DFT results

## tungstenite (WS2) [P63/mmc, no. 194], chlorine substituting for sulfur paired with molybdenum substituting for tungsten, 2H polytype, at the measured lattice, charge +1, atom: Mo with 5 S at 2.39 to 2.40 Å and 1 Cl at 2.46 Å, part of the defect
HSE06 ΔSCF on r2SCAN geometries results
remark: such values missed their lab check, which had only other elements
Mo 3d XPS chemical shift vs. Mo on the W site (q = 0): 0.67 eV

## amorphous HfO2 on monolayer MoS2, Mo atom (bonded to 5 S at 2.35 to 2.40 Å; 2.4 Å from the defect's centre; 3.0 Å into the monolayer MoS2 from the other interface) at an S vacancy (charge -1; spin moment 1 μB; 1.5 Å into the monolayer MoS2 from the interface) in a stack
r2SCAN ΔSCF on HSE06+D3(BJ) geometries results
remark: atoms' shifts narrowly missed their lab check; one small model of the interface; the mean of any spin-split line
Mo 3d core-level shift vs. the average line in pristine monolayer MoS2: -0.84 eV